Computed values

r²SCAN+U run on barium indium oxide (Ba2In2O5) (Pbam, orthorhombic) finished: bulk modulus B0 = 100 GPa
DFT-PBEsol run on C6N22Si6Zr21 (P-3m1, trigonal) finished: bulk modulus B0 = 255 GPa
DFT-r2SCAN run on Al2CS (Pna21) finished: bulk modulus B0 = 120 GPa
r²SCAN+rVV10 run on sodium aluminum iodide (NaAlI4) (Pnma, orthorhombic) finished: bulk modulus B0 = 11 GPa
r²SCAN+rVV10 run on actinium tantalum oxide AcTaO4 (P2/c, monoclinic) finished: bulk modulus B0 = 144 GPa
DFT-r2SCAN run on rhodium zinc telluride Rh8Zn6Te (P4/mmm, tetragonal) finished: bulk modulus B0 = 188 GPa
r²SCAN+rVV10 run on AlH3Mo3N8OSi2 (Cm, monoclinic) finished: bulk modulus B0 = 144 GPa
DFT-r2SCAN run on S5Sc6Se (C2/m, monoclinic) finished: bulk modulus B0 = 102 GPa
DFT-r2SCAN run on MnFe3N4 (P-43m) finished: bulk modulus B0 = 159 GPa
r²SCAN+rVV10 run on Bi2InO12ScSr4 (P-1, triclinic) finished: bulk modulus B0 = 142 GPa
DFT-r2SCAN run on Ta10Nb5HgBi2 (P4/mmm) finished: bulk modulus B0 = 84 GPa
r²SCAN+U run on Mg4O48P16TiV3 (P-1, triclinic) finished: bulk modulus B0 = 66 GPa
DFT-r2SCAN run on Ba24ClIn16P31 (P1, triclinic) finished: bulk modulus B0 = 42 GPa
r²SCAN+rVV10 run on LiInSeS (Pna21) finished: bulk modulus B0 = 38 GPa
DFT-r2SCAN run on niobium chromium boride Nb14CrB30 (P6/mmm, hexagonal) finished: bulk modulus B0 = 288 GPa
DFT-r2SCAN run on CoSn (P63/mmc) finished: bulk modulus B0 = 116 GPa